Calculated properties

Compound; System; Theory; Remark; Binding energy of the Cu 2p3/2 photoemission line (zero at the Fermi level, calibrated using one measured line) [eV]; Cu 2p3/2 CLS relative to the substrate component [eV]
adsorbate-free Cu (111) facet; "surface Cu atom (bonded to 9 Cu, and to Br and Zr of the adsorbate; 0.1 Å above the adsorbate-free surface's top heavy atom; one of 2 alike) beside intact adsorbed ZrBr4, 1.14 nm⁻² coverage"; RPBE ΔSCF on r2SCAN+rVV10 geometries; its lab check passed, but had no case like this; 932.64; -0.17